Simulation summary

compound & symmetry & system & method & remark & result & measured \\
\hline
Na3Ag3O2I2 & P-4m2 & - & MACE-MPA-0 (machine-learned potential) & - & G_VRH 17.35 GPa; isotropic Young's modulus in the Voigt–Reuss–Hill (VRH) scheme 45.78 GPa; elastic modulus C11 59.93 GPa; elastic modulus C12 33.24 GPa; elastic modulus C13 32.59 GPa; elastic modulus C33 62.87 GPa & - \\
CoMnVS₄ & Imma & - & MACE-MPA-0 (machine-learned potential) & - & mean atomic volume 16.3 Å³/atom & - \\
Sr2PbZrO6 & P4/mmm & at 1.5 GPa & PBEsol & - & length of lattice vector a 4.171 Å; lattice parameter c 8.294 Å; mass per unit volume 6.555 g/cc; avg. NN distance r_NN 2.239 Å; minimum first-shell distance around O 2.034 Å; first-shell O bond distance (max.) 2.113 Å & - \\
palladium bromide & C2/c & - & PBE+D3(BJ) & - & minimum first-shell distance around Pd 2.453 Å; first-shell Pd bond distance (max.) 2.454 Å & - \\
ordered W₀.₅Mo₀.₅STe & P-6m2 & - & LDA & - & lowest optical-branch frequency at the BZ center (negative for an imaginary mode) 29.70 cm-1 & - \\
Ge₂SeSO₆ & Pm & - & r2SCAN & doubtful: it includes the strain energy of another functional's geometry & E_f -1.03 eV atom⁻¹ & - \\
rubidium chloride & Pm-3m & +3.6% axial strain in the [110] direction & PBEsol & - & static dielectric constant 8.6 & unstrained RbCl (Fm-3m): static permittivity = 5 (at 2 MHz) \\
AgV₂Sb₃ & P-4m2 & using the AgHf₂Sb₃ cell parameters & PBEsol & - & net magnetic moment μ 0.39 μ_B/atom & - \\
Nb₂Se₅ & I4/mmm & - & SevenNet-0 (machine-learned potential) & - & E_f -0.38 eV atom⁻¹ & - \\
ordered PbS₀.₂₅Se₀.₇₅ & Pmmm & - & PET-OMAD-S (machine-learned potential) & without LO-TO splitting & highest-frequency Γ mode without LO–TO splitting 169 cm-1 & - \\
tungsten triselenide & P6/mmm & - & WC & - & electronic DOS in a window of about ±0.4 eV centered on the Fermi energy 0.747 states/eV per atom & - \\
niobium phosphide & I4₁md & - & r2SCAN & - & lowest optical-branch frequency at the BZ center (negative for an imaginary mode) 183.9 cm-1 & - \\
alpha-PbO2-type titania & - & +1% axial strain in the [001] direction & r2SCAN & - & strain energy E_s 0.906 meV per atom; uniaxial stress σ (positive in tension) 2.848 GPa & - \\
Ca2AuN & Fm-3m & at 2.5 GPa & r2SCAN & - & length of lattice vector a 6.642 Å; mass per unit volume 6.599 g/cc; avg. NN distance r_NN 2.876 Å; minimum first-shell distance around Ca 2.876 Å; first-shell Ca bond distance (max.) 2.876 Å; volume strain ε_V -3.240 % & - \\
Mn₃Co₆Ga₂Si & I4/mmm & (001) biaxial strain, ε = -0.5% & MACE-MPA-0 (machine-learned potential) & - & mean atomic volume 11.5 Å³/atom & - \\
Ge₂Bi₂Te₅ & Cm & - & GLLB-SC & - & reciprocal of the direction-averaged inverse hole effective mass 0.277 m0 & - \\